Calculated properties

We ran DFT (PBE) on monoclinic Ga5AlPN5 [Cm, no. 8] (remark: doubtful) and found that its electronic density of states near the Fermi level (within about 0.4 eV) is 0.019 states/eV per atom.

When HfWTi2O8 [Cmm2] is calculated with RPBE, the electronic density of states near the Fermi level (within about 0.4 eV) is 0.349 states/eV per atom, the spin polarization around the Fermi energy is 48.83 % and the maximum spin magnetic moment on a single atom is 0.763 μ_B.

When orthorhombic ordered Ni2Ge0.5Si0.5 [Pmn21, no. 31] is calculated with DFT (PBEsol), the electronic density of states near the Fermi level (within about 0.4 eV) is 0.440 states/eV per atom.

We ran r2SCAN meta-GGA on Al_Si (site 2 of 2) in palladosilicide (palladium silicide) (x_Al = 11.1%) and found that its electronic density of states near the Fermi level (within about 0.4 eV) is 0.229 states/eV per atom.

We ran DFT-LDA on Cd_Ag (next to 9 Ag and 3 Sn) in trigonal Ag2AuSn [P3m1, no. 156] (x_Cd = 25%) and found that its electronic density of states near the Fermi level (within about 0.4 eV) is 0.312 states/eV per atom.

We ran DFT (PBE) on SrFeCO2 [P4/mmm] and found that its electronic density of states near the Fermi level (within about 0.4 eV) is 0.440 states/eV per atom, its spin polarization around the Fermi energy is -24.23 % and its maximum spin magnetic moment on a single atom is 2.072 μ_B.

When TaWS3Se [P3m1] is calculated with r2SCAN+D3(BJ), the electronic density of states near the Fermi level (within about 0.4 eV) is 0.361 states/eV per atom.

We ran DFT (PBE) on orthorhombic W2Mo3Si3 [Ibam, no. 72] and found that its electronic density of states near the Fermi level (within about 0.4 eV) is 0.595 states/eV per atom.